Calculations on bond scission in Mo(NH3)(CO)6* to give Mo(CO)6* and NH3* on a β-Mo2N(001) slab terminated by Mo and N atoms with RPBE//rev-vdW-DF2 (remark: this method puts whole depositions too far uphill; the program warned about an electronic state) yield a ΔEr (each adsorbed species calculated separately) of -1.99 eV.
Calculations on the recoil ejection of SiF from the surface of NH2/NH-terminated a-Si3N4, reconstructed, then dosed with HF at 0.9 nm⁻² (entire SiF fragment knocked perpendicularly away from the surface, initially held by 3 Si–N bonds with its Si atom 2.60 Å lower than the highest atom, lateral cell area 1.16 nm², 0 K) with PBEsol on r2SCAN geometries (remark: not checked against measurements; a learned potential made the glass) yield an energy cost of removing a neutral SiF group with both fragment and surface held rigid of 13.04 eV.
Calculations on an O atom (bonded to 2 In and 1 Ga at 1.83 to 2.13 Å) in amorphous oxide with a metal composition of In:Ga:Zn = 2:3:1 (pristine, quenched model 6) with HSE06 on r2SCAN geometries (remark: such values missed their lab check; a learned potential made the glass) yield an oxygen-17 quadrupolar coupling C_Q of 5.22 MHz.
With hybrid DFT (HSE06), we obtain for interstitial C in beta-Ga2O3 in C2/m (charge +1, spin 1/2, about C1 symmetry, nucleus: O with 1 C at 1.34 Å and 2 Ga at 1.93 to 2.05 Å, 1.34 Å from the atom with the most spin) (remark: this charge is never the stable one) a smallest-magnitude principal value of the ¹⁷O hyperfine tensor of 7.91 MHz, a principal component of A(¹⁷O) with the second-largest magnitude of 9.59 MHz, a ¹⁷O principal hyperfine coupling constant (largest in magnitude) of -34.1 MHz and a core contribution to the ¹⁷O Fermi contact term of 9.29 MHz.
Calculations on the etch step (*Si)(*SiH)2SiBr + HCl(g) → (*Si)(*SiH)SiBrCl + *SiH2 (HCl breaking the Si-Si chain bond) on H-Si(110) surface with each top Si atom singly terminated (1.25 nm² slab model) with r2SCAN+rVV10 yield a change in outward dipole moment per cell after the reaction step and removal of any gaseous product, relative to the surface before the step of -0.08 e Å.
Calculations on S on As's site next to a vacancy of Ga in zinc-blende GaAs in F-43m (charge -1, spin 1/2, about Cs symmetry, nucleus: Ga with 4 As at 2.46 to 2.50 Å, 2.47 Å from the atom with the most spin, mean of 2 alike) with PBEsol on HSE06 geometries (remark: the isotropic part lacks core polarization) yield a Fermi contact term for ⁶⁹Ga of 38.2 MHz and a Ga-69 dipolar hyperfine constant A_dip (A∥ = A_iso + 2A_dip) of 8.35 MHz.
Calculations on 4H-SiC(11-20), clean before adsorbing 11.2 Cl nm⁻² (A = 1.07 nm² per surface cell) with RPBE//r2SCAN+rVV10 (remark: a rebuilt layer, which a real surface needn't reach; r2SCAN+rVV10 missed its lab check on level shifts) yield a vacuum-level shift ΔE_vac from the unmodified surface, with the slab-interior potential as reference of 0.11 eV.
Calculations on the etch step (*Ge)3GeF + NH3(g) → (*Ge)3Ge(NH2) + HF(g) (NH3 replacing F) on Ge(111) capped by a monolayer of F, one on each topmost Ge (A = 1.25 nm² per surface cell) with transition-state theory on ωB97M-V//r2SCAN+rVV10 (remark: r2SCAN+rVV10 missed its lab check on barriers; the products lie above the transition state; the saddle may be that of another motion) yield a log10 of the rate of passing over the activation barrier in s⁻¹ per available site, gas reactant at 1 Torr, 250 °C of 3.4, a log10 of the rate of passing over the activation barrier in s⁻¹ per available site, gas reactant at 1 Torr, 600 °C of 2.8, a common logarithm of the elementary-step rate constant in s⁻¹ at 25 °C, referenced to an intermediate of 4.4, a common logarithm of the elementary-step rate constant in s⁻¹ at 250 °C, referenced to an intermediate of 8.0 and a common logarithm of the elementary-step rate constant in s⁻¹ at 600 °C, referenced to an intermediate of 10.0.
Calculations on the reaction O-SiH2(NMe2)* + NH3 → O-SiH2(NH2)* + HNMe2 (co-reactant's ligand exchange; following O-H* + SiH2(NMe2)2 → O-SiH2(NMe2)* + HNMe2; the grafted Si is bonded to one O of the surface) on α-cristobalite SiO2(101) with 4.9 single silanols per nm² (1.63 nm² cell) with transition-state theory on r2SCAN+rVV10 (remark: this method missed its lab check on barriers; a higher saddle may lie on the way) yield a log10 of the pseudo-first-order rate constant (s⁻¹) for reaction of a free site with the gas at 1 Torr and 100 °C of -1.7, a log10 of the pseudo-first-order rate constant (s⁻¹) for reaction of a free site with the gas at 1 Torr and 200 °C of -1.3, a log10 of the pseudo-first-order rate constant (s⁻¹) for reaction of a free site with the gas at 1 Torr and 300 °C of -1.0, a log10 of the pseudo-first-order rate constant (s⁻¹) for reaction of a free site with the gas at 1 Torr and 400 °C of -0.9, a base-10 logarithm of the forward reaction rate constant (s⁻¹) from the adsorbed complex at 100 °C of 0.8 and a base-10 logarithm of the forward reaction rate constant (s⁻¹) from the adsorbed complex at 200 °C of 2.8.
With DFT (r2SCAN), we obtain for an O atom (bonded to 2 Ga and 1 Zn; 2.43 Å from the defect) at an O vacancy holding two H (charge +2; as one H on metal and a hydroxyl; the missing O was bonded to 1 Ga and 3 Zn; nearest metals Ga at 1.7 Å, Zn at 2.1 Å, Zn at 2.3 Å, Zn at 2.9 Å and Ga at 3.4 Å) in amorphous Ga-Zn-O with Ga:Zn = 1:2 (remark: such values missed their lab check; a learned potential made the glass) an oxygen-17 quadrupolar coupling C_Q of 5.57 MHz and a quadrupolar asymmetry parameter ηQ of 0.30.
With ωB97M-V/SMD//B3LYP-D4, we obtain for the cleavage of the Sc–O bond of the scandium silicate cluster model Sc(OH)2(H2O)-OSi(OH)3 by OH⁻ in water (with 3 extra water molecules treated explicitly, 1 mol L⁻¹ etchant, via hydrolysis) (remark: this method missed its lab check; includes the metal's uptake of water; the metal may hold too few waters; forms with a further bridge, which can be much lower, were left out) a G(reactant complex) − G(separated reactants) at 25 °C of -66.6 kJ mol⁻¹, a free energy barrier to Sc–O bond breaking measured from the isolated reactants at 25 °C of -24.5 kJ mol⁻¹ and a G_rel of the product complex (25 °C, reference: infinitely separated reactants) of -57.4 kJ mol⁻¹.
Calculations on F on O's site next to Lu on Hf's site in monoclinic HfO2 in P21/c (charge +1, spin 1/2, on the O site with 3 Hf at a mean 2.08 Å, about C1 symmetry) with DD-PBE0 on HSE06 geometries yield a total spin population on the F atoms of 0.00 electrons, a total spin population on the Hf atoms of -0.04 electrons, a total spin population on the Lu atoms of 0.00 electrons and a total spin population on the O atoms of 1.03 electrons.
Calculations on a shorted Hf0.5Zr0.5O2-based FeCAP (Pca21 phase, (111) orientation) with Rh(111) electrodes (6 cation planes thick, ordered alloy, fcc Rh strained to fit the film, abrupt single-domain model, polarization counted from cubic fluorite, polarized from bottom to top, with one O vacancy just above cation plane 4 from the bottom (by its place in the cubic fluorite), on a site that is fourfold in the bulk, one per 45 Å², neutral cell) with RPBE on r2SCAN+rVV10 geometries (remark: not checked against measurements) yield a ΔE_vac (ref. O2, 0 K, uncorrected) of 5.44 eV.
With optB86b-vdW on r2SCAN geometries, we obtain for a tin-for-nitrogen substitution in TiN (titanium mononitride) in Fm-3m (chemical potentials bounded by the elemental phases or spontaneous vacancy formation, competing compounds not considered) (remark: not checked against measurements) a solution energy of Sn under Ti-rich conditions, relative to bulk Sn of 8.34 eV and a solution energy of Sn under N-rich conditions, relative to bulk Sn of 10.86 eV.
Calculations on a boron-for-sulfur substitution in Zn4SeS3 in P-43m (ordered phase of the alloy) with hybrid DFT (HSE06) (remark: a charge may not be stable; an unsure finite-size correction; the host's gap may be too narrow) yield a charge-state transition level (5+/3+) referenced to the VBM of 0.21 eV and a charge-state transition level (5+/3+) under the CBM of 2.82 eV.
With r2SCAN on HSE06 geometries, we obtain for a lanthanum-for-zirconium substitution adjacent to a nitrogen-for-oxygen substitution in monoclinic zirconium oxide (charge -1, spin 1/2, on the O site with 4 Zr at a mean 2.21 Å, about C1 symmetry, nucleus: O with 4 Zr at 2.12 to 2.36 Å, 2.6 Å from the atom with the most spin) (remark: this charge is never the stable one; in a test radical the isotropic part was over 25% off the all-electron value) a ¹⁷O A_iso of -16.3 MHz and an A_dip(¹⁷O) (A∥ = A_iso + 2A_dip) of -6.35 MHz.
With r2SCAN+rVV10, we obtain for the reaction O-H* + Si2H6 → O-SiH3* + SiH4 (first ligand exchange) on amorphous InGaZnO4 surface with 6.9 OH groups per square nanometer (lateral cell size 1.16 nm²) (remark: one patch of a glass that a learned potential made; so low a frequency is only rough) a TS imaginary frequency (lower bound) of 198 cm^-1.
Calculations on the gas-phase insertion of Cu(acac) into CH4 to form CuH(acac)(CH3) (acac: acetylacetonate) with ωB97M-V on a saddle from the learned potential OrbMol-v2 (remark: not checked against measurements; DFT didn't confirm this saddle) yield a relative electronic energy of the TS, triplet path, referenced to infinitely separated reactants of 411.8 kJ mol⁻¹.
Calculations on chlorine in an interstitial position in zinc-blende boron monophosphide in F-43m (q = +1, n_def = 1 × 10²⁰ cm⁻³, no scattering by free carriers) with r2SCAN + T-matrix and Boltzmann transport (remark: this method missed its lab check on dopants that give free carriers) yield a phonon thermal conductivity at 200 K of 298 W m⁻¹ K⁻¹, a phonon thermal conductivity at 400 K of 147 W m⁻¹ K⁻¹ and a phonon thermal conductivity at 600 K of 106 W m⁻¹ K⁻¹.
With DFT (r2SCAN), we obtain for Ga diffusion along the Σ11 (113)[1-10] symmetric tilt grain boundary in fcc Ir (remark: this method missed its lab check) a segregation energy relative to the most stable site in bulk Ir (negative = favourable) of -0.34 eV.
Calculations on an Mo atom inserted into amorphous Y2O3 (net charge +5, Fermi energy at midgap, cell average over ground-state sites) with HSE06 on r2SCAN geometries (remark: not checked against measurements; a learned potential made the glass; the glass settled further in some cells) yield an incorporation energy relative to an isolated Mo atom of -4.64 eV.
With hybrid DFT (HSE06), we obtain for La on Al's site next to a vacancy of O in α-Al2O3 in R-3c (net spin 1 μB at charge +1 and 0 μB at charge 0) (remark: such values missed their lab check) an emission FWHM at 0 K for electron capture in charge state +1 of 0.69 eV and a full width at half maximum of the emission band at 0 K for hole capture at charge 0 of 0.71 eV.
Calculations on a surface Ta atom (bonded to 5 N and H, and to C of the adsorbate; 0.6 Å below the adsorbate-free surface's top heavy atom) beside intact adsorbed GaEt3 on TaN(100) (cubic, clean, distorted) (surface coverage 0.65 nm⁻²) with PBEsol ΔSCF on r2SCAN+rVV10 geometries (remark: its lab check passed, but had no case like this; the thin slab distorts; the surface is metastable, as it has a lower form; the slab is probably too thin, so it may be 0.4 eV off; its calibration, in a metal, may not carry over) yield an EB(Ta 4f7/2) (EF = 0, calibrated to one experimental line) of 23.78 eV.
Calculations on CH3CH(CH3)OH(ads) → CH3CH(CH3)O(ads) + H(ads) on Ru(0001) at a PhEt precoverage of 1.3 nm⁻² (1.59 nm² cell, PhEt: ethylbenzene) with RPBE//rev-vdW-DF2 (remark: the clean surface's cell may differ in width) yield an ETS(covered) − ETS(clean), both relative to the gas phase of 0.05 eV.
With rev-vdW-DF2, we obtain for the reaction Ti(CH3)2(Cp)* → Ti(CH3)(Cp)* + CH3* on Si/Ti-terminated C54-TiSi2(131) (axes a < b < c) a r(Ti···C) of the scissile bond in the transition structure of 2.79 Å, an abs(ν_imag) at the TS, rigid slab of 169 cm^-1, a net Bader charge on the adsorbate in the activated complex of -0.46 e and a ZPE(TS) − ZPE(reactant state) of -0.03 eV.
With rev-vdW-DF2//r2SCAN+rVV10, we obtain for initially unpassivated palladium (111) surface with fluorine adsorbed to an areal density of 5.1 atoms/nm² (A = 0.79 nm² per surface cell) (remark: its electronic state is in doubt; r2SCAN+rVV10 missed its lab check on level shifts; r2SCAN+rVV10's magnetism here may be an artefact) an E_vac − EF of 6.66 eV and a shift in work function (ΔΦ) caused by the surface modification of 1.16 eV.
Calculations on SiH3(NiPr2) on unpassivated, bare Ti(0001) (adsorbed as the whole molecule, 0.84 per square nanometre) with r2SCAN+rVV10 (remark: the slab's magnetism is unchecked; the slab's magnetism is probably much exaggerated; at best metastable, as a reacted form is lower in r2SCAN+rVV10; some Bader basins are ill defined) yield an adsorbate net charge from Bader analysis of -0.17 e.
With r2SCAN+rVV10, we obtain for the reaction Ge-O + CH3OH → Ge-OCH3 + H-O of one molecule with one Ge-O bond in GeO2 in non-crystalline form (product of attack on a representative 1.76 Å Ge–O bond, attacked Ge initially coordinated by 4 O, leaving O by 2 Ge at 116° to that bond) (remark: a learned potential made the glass) a separation between the Ge under attack and the departing O of 2.35 Å, a Ge–O distance (attacked atom to the molecule's O) of 1.79 Å, an interatomic distance between the reacting molecule's O and the migrating H of 2.60 Å and an O···H distance (leaving atom to transferred atom) of 0.97 Å.
With ωB97M-V//ωB97X-D3(BJ), we obtain for the vapor-phase conversion of CoCl2 and Si2H6 into CoHCl and SiH3SiH2Cl by exchange of ligands (remark: not checked against measurements; the saddle lies below the separated products) an activation enthalpy ΔH‡ at 298 K (quartet pathway, relative to isolated reactants) of 55.1 kJ mol⁻¹.
With dielectric-dependent range-separated hybrid r2SCAN, we obtain for Ti on W's site in free-standing monolayer WSe2 (2H) under 2% biaxial compression (remark: such values missed their lab check) a charge-state transition level (1+/0) referenced to the VBM of 0.18 eV, a charge-state transition level (1+/0) under the CBM of 2.48 eV, a (+1/0) transition level referenced to vacuum of -5.52 eV, a charge-state transition level (0/1-) referenced to the VBM of 1.01 eV, a charge-state transition level (0/1-) under the CBM of 1.66 eV and a (0/-1) transition level referenced to vacuum of -4.69 eV.
With PBEsol on HSE06 geometries, we obtain for a magnesium-for-aluminum substitution adjacent to a titanium-for-aluminum substitution in AlN (aluminium nitride) (charge +1, spin 1/2, about Cs symmetry, nucleus: Al with 4 N at 1.87 to 1.91 Å, 1.91 Å from the atom with the most spin, mean of 2 alike) (remark: the isotropic part lacks core polarization) a ²⁷Al Fermi contact coupling A_iso of -15.6 MHz and a b(²⁷Al) = (A∥ − A_iso)/2 of 0.45 MHz.
With DFT (r2SCAN), we obtain for an O atom (of a hydroxyl; neighbours Ga at 1.81 Å (which has 4 O), Ga at 1.90 Å (4 O); H at 1.016 Å; 1.02 Å from the defect) at interstitial H (charge -1; as a hydroxyl; nearest metals Ga at 2.4 Å, Ga at 2.6 Å, Ga at 2.6 Å, In at 2.7 Å and In at 3.4 Å) in amorphous In-Ga-O with In:Ga = 1:1 (remark: such values missed their lab check; a learned potential made the glass; metals trap two of the electrons, and in HSE06 such forms are almost never as stable as charge +1) an oxygen-17 quadrupolar coupling C_Q of 6.80 MHz and a quadrupolar asymmetry parameter ηQ of 0.39.